At the ωB97M-V//ωB97X-D3(BJ) level, the gas-phase dissociative ionization e⁻ + Mo(CO)5(OH2) → Mo(CO)5⁺ + H2O + 2 e⁻ (remark: not checked against measurements; far from the other functionals) shows a thermochemical threshold energy at 0 K of 8.60 eV.

At the r2SCAN+rVV10//rev-vdW-DF2 level, chd adsorbed on Mo/N-terminated β-Mo2N(001) (chd: 1,3-cyclohexadiene) (remark: the same calculation in rev-vdW-DF2 missed its lab check) shows an adsorption energy (negative if bound) of -3.02 eV and a formation energy (against CH4(g) and H2(g)) of 4.38 eV.

At the r2SCAN+rVV10 level, w-GaN:Sb with Sb at 4.17% of cation sites (stress-free, one quasi-random Ga46Sb2N48 cell, single domain) (remark: this method missed its lab check; functionals disagree widely) shows a piezoelectric constant d33 of 1.4 pm/V and a piezoelectric constant d33,f of a clamped film (along c) of 0.80 pm/V.

At the optB88-vdW//r2SCAN+rVV10 level, the reaction O-H* + Ru(tmm)(CO)3 → O-Ru(CO)3(tmm·H)* (Ru(tmm)(CO)3 = tricarbonyl(trimethylenemethane)ruthenium) at a full inhibitor layer of octylphosphonic acid (bound by OctPO3H2 + OH* → PC8H18O3* + H2O; 0.7 per nm²) on methylated a-SiO2 representing SiOCH, with surface densities of 2.8 nm⁻² for Si-CH3 and 1.4 nm⁻² for OH (1.45 nm² cell) (remark: not checked against measurements; one patch of a glass that a learned potential made; the slab may have a lower form) shows a transition-state energy (relative to the separated reactants) of 1.66 eV, an activation barrier (from the adsorbed state) of 2.54 eV, a shift of the transition-state energy by the inhibitor (inhibited less uninhibited surface, each at its best site) of 1.44 eV and a reaction energy (from the separated reactants to the adsorbed products) of 0.69 eV.

At the harmonic transition-state theory on rev-vdW-DF2 level, the surface reaction Ni(CH3N(CH3)CH2CHN(CH3)CH3)Cl2(ads) → NiCl2(ads) + CH3N(CH3)CH2CHN(CH3)CH3(ads) on NiAl(110) with mixed Al/Ni termination (remark: this method missed its lab check on barriers; the barrier may be far too high, as the path may not begin at the reactant's lowest pose) shows a log10 of the forward rate constant in s⁻¹ (200 °C) of 2.0, a log10 of the forward rate constant in s⁻¹ (300 °C) of 4.1, a log10 of the forward rate constant in s⁻¹ (400 °C) of 5.6 and a log10 of the backward rate constant in s⁻¹ (300 °C, per site at unit coverages) of 2.8.

According to r2SCAN+rVV10, Mg+V co-substituted AlN in the zinc blende structure (cation site fractions: Mg 16.7%, V 8.33%) (stress-free, one quasi-random Al36Mg8V4N48 cell) (remark: not checked against measurements; a structure has almost no gap, so the k-mesh may be too coarse) has an energy relative to the wurtzite phase of 108.3 meV per formula unit.

According to r2SCAN ΔSCF, an In atom (neighbours O at 2.06, 2.10, 2.31 and 2.32 Å; H at 1.72 Å; nearest metal Zn at 3.08 Å; 1.72 Å from the defect) at an O vacancy holding one H (charge +1; as H on metal; the missing O was bonded to 2 In and 2 Zn; nearest metals In at 1.9 Å, Zn at 2.5 Å, In at 2.6 Å, Zn at 3.0 Å and Zn at 3.4 Å) in amorphous phase of In-Ga-Zn-O with 1:1:2 cation stoichiometry (remark: not checked against measurements; a learned potential made the glass; without the cell's charged background, about 0.2 eV higher per unit of positive charge) has a core-level In 3d binding-energy shift (relative to its element's mean in the defect-free film) of 0.20 eV.

At the r2SCAN meta-GGA level, a Zn atom (bonded to 4 O; to 3 O without the defect; 2.55 Å from the defect) at interstitial H (charge -1; as a hydroxyl; nearest metals Ga at 2.4 Å, Zn at 2.6 Å, In at 2.8 Å, Zn at 3.3 Å and Zn at 3.4 Å) in low-density a-InGaZnO4 (ρ = 4.75 g/cm³) (remark: not checked against measurements; a learned potential made the glass; metals trap two of the electrons, and in HSE06 such forms are almost never as stable as charge +1; includes a lasting rearrangement of the glass; without the cell's charged background, about 0.2 eV higher per unit of positive charge; with the core hole its sign may differ) shows an initial-state Zn 1s binding-energy shift (relative to its element's mean in the defect-free film) of -0.14 eV and an initial-state Zn 1s binding-energy shift (relative to the same atom without the defect) of -0.95 eV.

At the DFT (PBEsol) level, monoclinic (P21/c) ZrO2 with In on 6.25% of the cation sites and compensating vacancies on 1.56% of the O sites (stress-free, one quasi-random Zr30In2O63 cell) shows a mean static permittivity (at fixed strain) of 20.3, a lowest principal static permittivity (at fixed strain) of 16.7, a middle principal static permittivity (at fixed strain) of 21.2 and a highest principal static permittivity (at fixed strain) of 22.9.

According to r2SCAN+rVV10//rev-vdW-DF2, the reaction Ti(CH2)(CH3)Cp2* → Ti(CH3)Cp2* + CH2* on Al-terminated Al3Ti(110) (remark: this method puts whole depositions too far uphill) has a reaction energy (each species adsorbed separately) of 0.10 eV.

At the r2SCAN with HSE06 band edges level, the Ru(Ga) defect in α-GaN (remark: less sure for a partly filled d or f shell; a charge may not be stable; an unsure finite-size correction; the host's gap may be too narrow) shows a transition level above valence band (+3/+2) of 0.15 eV and a transition level below conduction band (+3/+2) of 3.06 eV.

According to DFT-LDA, monoclinic (P21/c) Hf0.5Zr0.5O2 with Y on 18.8% of the cation sites and compensating vacancies on 4.69% of the O sites (stress-free, one quasi-random Hf13Zr13Y6O61 cell) has a shortest edge of the pseudocubic cell of 5.140 Å, a middle edge of the pseudocubic cell of 5.172 Å and a longest edge of the pseudocubic cell of 5.271 Å.

According to r2SCAN meta-GGA, an O atom (bonded to 1 In and 2 Ga; 3.19 Å from the defect) at an O vacancy holding one H (charge -1; as H on metal; the missing O was bonded to 2 In and 1 Zn; nearest metals In at 1.7 Å, In at 2.1 Å, Zn at 2.1 Å, In at 3.4 Å and In at 3.5 Å) in amorphous phase of In-Ga-Zn-O with 4:2:3 cation stoichiometry (remark: such values missed their lab check; a learned potential made the glass; metals trap two of the electrons, and in HSE06 such forms are almost never as stable as charge +1) has a quadrupole coupling C_Q of ¹⁷O of 5.58 MHz and a field-gradient asymmetry η of 0.29.

At the HSE06 + Boltzmann transport with a constant mean free path level, K3Au5In [Imma] (r2SCAN structure, axes a < c < b) (remark: the same calculation in r2SCAN missed its lab check) shows an ordinary weak-field Hall coefficient at 295 K (negative if electron-like) (field along a) of -19.2 ×10⁻¹⁰ m³/C, an ordinary weak-field Hall coefficient at 295 K (negative if electron-like) (field along b) of -16.0 ×10⁻¹⁰ m³/C, an ordinary weak-field Hall coefficient at 295 K (negative if electron-like) (field along c) of -4.45 ×10⁻¹⁰ m³/C and an ordinary weak-field Hall coefficient at 295 K (negative if electron-like) (averaged over directions) of -13.2 ×10⁻¹⁰ m³/C.

At the ωB97M-V/SMD//B3LYP-D4 level, the HF-aided aqueous reaction of water with the SiO2 model cluster Si(OH)3-OSiH3 that breaks the Si–O bond (3 further explicit waters, etchant at 1 mol/L, associative path) (remark: this method missed its lab check) shows a gas-phase electronic part of the Gibbs energy barrier at 25 °C of -16.3 kJ/mol, a continuum solvation part of the Gibbs energy barrier at 25 °C of 20.0 kJ/mol, a zero-point part of the Gibbs energy barrier at 25 °C of 19.3 kJ/mol, a thermal enthalpy part of the Gibbs energy barrier at 25 °C of -8.0 kJ/mol and an entropic (-TΔS) part of the Gibbs energy barrier at 25 °C of 71.9 kJ/mol.

At the r2SCAN meta-GGA level, Σ3 (55-1)/(117)[1-10] ATGB in fcc Cu (remark: not checked against measurements) shows a work of separation of 3.10 J/m².